Calculated properties

1. Pt4S3Te5 (space group P3m1, no. 156), neutral vacancy on the S sublattice (V(S)) (site 2 of 3), 36-atom cell: r²SCAN+rVV10 near-Fermi-level density of states (DOS, window half-width ≈ 0.4 eV) 0.363 states/eV per atom